Calculations on tetragonal WSi2 in I4/mmm (r2SCAN structure) with PBEsol + Boltzmann transport with a constant mean free path (remark: not checked against measurements) yield a three-axis average of the transverse orbital MR at a field-mean free path product of 100 T nm of 0.39 %, a three-axis average of the transverse orbital MR at a field-mean free path product of 1000 T nm of 25 %, an orbital contribution to the longitudinal magnetoresistance at Bλ = 100 T nm, averaged over x, y and z of 0.012 % and an orbital contribution to the longitudinal magnetoresistance at Bλ = 1000 T nm, averaged over x, y and z of 0.54 %.
Calculations on YPd2Sn in Fm-3m (r2SCAN structure) with r2SCAN with spin–orbit coupling + Boltzmann transport with a constant mean free path (remark: not checked against measurements; the lattice has imaginary phonons at 295 K in one or more functionals) yield a three-axis average of the transverse orbital MR at a field-mean free path product of 100 T nm of 1.3 %, a three-axis average of the transverse orbital MR at a field-mean free path product of 1000 T nm of 39 %, an orbital contribution to the longitudinal magnetoresistance at Bλ = 100 T nm, averaged over x, y and z of 1.1 % and an orbital contribution to the longitudinal magnetoresistance at Bλ = 1000 T nm, averaged over x, y and z of 26 %.